First-principles data

Compound & Symmetry & Theory & Longitudinal speed of sound in a polycrystal [km/s] & Transverse speed of sound in a polycrystal [km/s] & Elastic Debye temperature [K] \\
\hline
HfTaNbCu & #216 & SevenNet-l3i5 (machine-learned potential) & 3.616 & 1.238 & 161.2 \\
BaSrSnTe3 & C2/m & DFT-r2SCAN & 3.198 & 1.854 & 181.3 \\
Nb$_2$MoRh & #225 & PET-OMAD-S (machine-learned potential) & 5.507 & 2.602 & 346.2 \\
CaCu$_4$Sn & #216 & DFT-PBEsol & 4.797 & 2.651 & 355.3 \\
LaAlBr6 & Fm-3m & PET-MAD-S 1.6 (machine-learned potential) & 4.044 & 2.171 & 211.4 \\
AgAuIn$_2$Te$_4$ & #42 & DFT-PBEsol & 1.964 & 0.954 & 99.31 \\
TiRu2 & Cmmm & DFT-PBEsol & 5.914 & 2.746 & 381.6 \\
vacancy-ordered double perovskite Cs2ZrBr6 & Fm-3m & PET-OMat-S+D3(BJ) (machine-learned potential) & 2.232 & 1.166 & 117.7 \\
TiNi$_4$Ga & #216 & PET-OMat-S (machine-learned potential) & 5.928 & 3.093 & 446.7 \\
Ni$_3$PdZn$_4$As$_4$ & #215 & DFT-PBEsol & 4.649 & 1.996 & 270.9 \\
BaSr$_2$Mg$_6$N$_6$ & #162 & DFT-PBEsol & 6.812 & 4.122 & 553.5 \\
Sr$_6$ZrO$_8$ & #225 & PET-OMAD-S (machine-learned potential) & 5.832 & 3.371 & 432.9 \\
Mo$_8$CuAg & #2 & DFT-PBEsol & 5.737 & 2.661 & 360.3 \\
TaCoCu$_4$ & #216 & PET-OMat-S (machine-learned potential) & 5.010 & 2.555 & 367.0 \\
Li$_2$AgPSe$_2$S$_2$ & #42 & DFT-PBEsol & 3.836 & 1.798 & 218.8 \\
tricalcium silicate & #215 & MACE-MPA-0 (machine-learned potential) & 7.152 & 3.653 & 505.6 \\